DFT results

rev-vdW-DF2 gives HCHO coadsorbed with EtCp on Rh(111) (EtCp preadsorbed at 1.9 nm⁻²) (supercell area of 1.57 nm²) (remark: this method missed its lab check on clean surfaces; the clean surface's cell may differ in width) a change in adsorption energy from the clean surface (positive if weaker) of 0.11 eV. rev-vdW-DF2 predicts that Co(EtCp)2 adsorbed on Si-terminated CoSi2(111) precovered with 16.1 Si per nm² (supercell area of 1.49 nm²) (remark: this method missed its lab check on clean surfaces; includes a transfer of charge that depends on the cell, and is probably overstated; it binds differently on the clean surface) has a change in adsorption energy from the clean surface (positive if weaker) of 0.10 eV. rev-vdW-DF2 predicts that WOF₄ on Si-terminated tetragonal WSi₂(112) in the presence of preadsorbed iodine (5.6 × 10¹⁴ atoms/cm²) (supercell area of 1.24 nm²) (remark: this method missed its lab check on clean surfaces; the surface itself rearranges; the layer has a lower arrangement that the search missed; may include a further rebuilding of the surface; it binds differently on the clean surface) has a change in adsorption energy from the clean surface (positive if weaker) of 0.15 eV. optB88-vdW//rev-vdW-DF2 predicts that Si₂H₆ on the Si-terminated (110) surface of Mo₃Si precovered with 14.8 F/nm² (supercell area of 1.35 nm²) (remark: the same calculation in rev-vdW-DF2 missed its lab check on clean surfaces; the surface itself rearranges; the layer rearranges into a lower form than its reference; it may split as it lands; an adsorbate has partly split; may include a further rebuilding of the surface; it binds differently on the clean surface) has a change in adsorption energy from the clean surface (positive if weaker) of 1.09 eV. RPBE//rev-vdW-DF2 predicts that CH3OH adsorbed on Ru(0001) precovered with 5.9 C2H5 per nm² (1.02 nm² cell) (remark: the same calculation in rev-vdW-DF2 missed its lab check on clean surfaces; it binds differently on the clean surface) has a change in adsorption energy from the clean surface (positive if weaker) of 0.32 eV. RPBE//rev-vdW-DF2 gives MoCl₅ on Si-terminated tetragonal MoSi₂(112) in the presence of preadsorbed chlorine (6.5 × 10¹⁴ atoms/cm²) (supercell area of 1.24 nm²) (remark: the same calculation in rev-vdW-DF2 missed its lab check on clean surfaces; the surface itself rearranges; the layer rearranges into a higher form than its reference, and a lower one may exist; an adsorbed state may be short-lived; may include a further rebuilding of the surface; it binds differently on the clean surface) a change in adsorption energy from the clean surface (positive if weaker) of 2.30 eV. optB88-vdW//rev-vdW-DF2 predicts that Ti(N(CH3)2)2Cl2 adsorbed on Al-terminated Al3Ti(110) precovered with 8.6 Cl per nm² (supercell area of 1.4 nm²) (remark: the same calculation in rev-vdW-DF2 missed its lab check on clean surfaces; the surface itself rearranges; may include a further rebuilding of the surface; the layer is metastable; it binds differently on the clean surface) has a change in adsorption energy from the clean surface (positive if weaker) of 1.34 eV. r2SCAN+rVV10//rev-vdW-DF2 gives CoCp2 adsorbed on Co/Si-terminated CoSi(100) precovered with 14.1 Si per nm² (1.56 nm² cell) (remark: the same calculation in rev-vdW-DF2 missed its lab check on clean surfaces; the energy of spin polarization is rev-vdW-DF2's; the slab's lower magnetic state isn't used) a change in adsorption energy from the clean surface (positive if weaker) of 0.23 eV.